According to HSE06-D3(BJ)//r²SCAN+rVV10 with a CCSD(T) cluster correction, the etch step (*O)SiCl3 + HCl(g) + H2O(g) → *OH + H2O(g) + SiCl4(g) (HCl breaking the last Si-O back bond, with H2O as the proton's relay; once the site has reacted with 2 HCl) on amorphous SiO2 with 4.1 OH per nm² (at the Si that starts bonded to O at 1.61, Cl at 2.01, Cl at 2.03 and Cl at 2.04 Å, whose 1.61 Å bond breaks, 1.45 nm² cell) (remark: not checked against measurements; a proton is already shared or passed in the adsorbed state; one patch of a glass that a learned potential made; one site of one small amorphous model; the surface is metastable, as it has a lower form) has a co-adsorption energy of both molecules before reaction (negative if bound) of -0.85 eV.

According to RPBE//r²SCAN+rVV10, the etch step (*Si)GeH(OH)2 + HF(g) + H2O(g) → *SiH + GeHF(OH)2(g) + H2O(g) (HF breaking the last Ge-Si back bond, with H2O as the proton's relay) on hydrogen-terminated silicon (111) with one Si-H bond per top-layer atom (1.15 nm² supercell) (remark: not checked against measurements) has a co-adsorption energy of both molecules before reaction (negative if bound) of -0.61 eV, a reaction energy (from the separated reactants to the separated products) of -0.53 eV, a reaction energy (from the separated reactants to the adsorbed products, before desorption) of -0.51 eV and a desorption energy of both gaseous products of -0.01 eV.